Computed values

r²SCAN+rVV10 run on amorphous SiOₓ with x = 1.5 (modelled as Si44O66), reaction Si-Si + HCl → Si-Cl + H-Si of one molecule with one Si-Si bond, at one 2.37 Å bond picked as typical, with the attacked Si bonded to 3 O and 1 Si, and the leaving Si to 2 O and 2 Si at angles of 99°, 109° and 117° to the bond, in the product (remark: the glass is a bond-switching model) finished: Si(attacked)–Si(leaving) distance = 4.05 Å, separation between the Si under attack and the incoming molecule's Cl = 2.00 Å, distance of the transferred hydrogen atom from the molecule's chlorine atom = 4.55 Å, leaving Si–transferred H separation = 1.48 Å
r²SCAN+rVV10 run on Si-rich hydrogenated amorphous silicon nitride (a-SiN:H, 13 at.% H, Si52N56H16 supercell), reaction Si-Si + NH3 → Si-NH2 + H-Si of one molecule with one Si-Si bond, at one 2.6 Å bond picked for a low transition state, with the attacked Si bonded to 2 N and 2 Si, and the leaving Si to 1 N and 3 Si at angles of 109°, 112° and 126° to the bond, in the product (remark: the glass is a bond-switching model) finished: Si(attacked)–Si(leaving) distance = 3.34 Å, separation between the Si under attack and the incoming molecule's N = 1.74 Å, distance of the transferred hydrogen atom from the molecule's nitrogen atom = 2.31 Å, leaving Si–transferred H separation = 1.47 Å